Calculated properties

ordered Sr0.5Ca0.5Y2S4 in R3m, No. 160, neutral antisite strontium on the yttrium sublattice (6-fold site), 28-atom supercell by DD-PBE0 => calculated HOMO-LUMO energy gap ΔEHL 0.000 eV, total spin moment ms of the cell 1 μ_B, largest local spin magnetic moment μ_spin 0.140 μ_B